Cu randomly substituted for Rh in rhodium (Rh) (Fm-3m) (12.0 for every 100 atomic sites of the perfect crystal) was studied in GGA-PBEsol, where its typical distance from Cu to the nearest Cu equals 2.62 Å, its typical distance from Cu to the nearest Rh equals 2.64 Å and its typical distance from Rh to the nearest Rh equals 2.64 Å.